amorphous Nb2O5, reaction Nb-O + NH3 → Nb-NH2 + H-O of one molecule with one Nb-O bond, at one 1.86 Å bond picked for a low product, with the attacked Nb bonded to 5 O, and the leaving O to 2 Nb at an angle of 110° to the bond | r²SCAN+rVV10 (remark: a learned potential made the glass; other bonds change too; the attacked bond doesn't fully break; counted from a lower form of the glass) | zero-point vibrational energy (ZPVE) correction to the saddle-point energy relative to the free molecule and the gas-free glass 0.00 eV | ΔZPE of reaction (vs. free molecule + bare glass) 0.10 eV
vitreous Si2N2O, reaction Si-O + CH3OH → Si-OCH3 + H-O of one molecule with one Si-O bond, at one 1.63 Å bond picked for a low transition state, with the attacked Si bonded to 3 O and 1 N, and the leaving O to 2 Si at an angle of 122° to the bond | r²SCAN+rVV10 (remark: a learned potential made the glass; the attacked bond doesn't fully break) | zero-point vibrational energy (ZPVE) correction to the saddle-point energy relative to the free molecule and the gas-free glass -0.02 eV | ΔZPE of reaction (vs. free molecule + bare glass) 0.11 eV